According to r2SCAN with HSE06 band edges, a K_Ga center in luzonite-type Ga3AlAs4 (an ordered alloy) has a highest thermodynamically stable charge state of 1 e and a minimum stable charge state of -2 e.

According to r2SCAN with HSE06 band edges, a Se_O center in ferroelectric SrBi2Ta2O9 (on the 8b site with 1 Ta neighbours at a mean 1.89 Å) (remark: a further charge may be stable) has a highest thermodynamically stable charge state of 6 e and a minimum stable charge state of 0.00 e.

At the DD-RSH-CAM level, an As_O center in HfO2 in Pca21 (on the 4a site with 3 Hf + 1 O neighbours at a mean 2.21 Å) (remark: a further charge may be stable; this method missed its lab check) shows a highest thermodynamically stable charge state of 7 e.

According to DD-RSH-CAM, Ti on Bi's site in rhombohedral Bi2Te3 in R-3m (remark: a charge may not be stable; this method missed its lab check) has a highest thermodynamically stable charge state of 0.00 e and a minimum stable charge state of -1 e.

According to HSE06, P on Zn's site in MgZn7Se8 in F-43m (an ordered alloy, on the 24g site with 4 Se neighbours at a mean 2.46 Å) has a highest thermodynamically stable charge state of 3 e and a minimum stable charge state of -1 e.

According to HSE06, Pb on Sc's site in cubic Sc2O3 in Ia-3 (on the 8a site with 6 O neighbours at a mean 2.12 Å) (remark: this method missed its lab check) has a highest thermodynamically stable charge state of 1 e and a minimum stable charge state of -1 e.

At the DD-RSH-CAM level, a W_Hf center in hafnon (HfSiO4) (remark: a further charge may be stable) shows a highest thermodynamically stable charge state of 2 e and a minimum stable charge state of -4 e.

According to r2SCAN+rVV10 with HSE06 band edges, a Sc_Pb center in galena (PbS) (remark: a further charge may be stable; this method missed its lab check) has a highest thermodynamically stable charge state of 1 e and a minimum stable charge state of 0.00 e.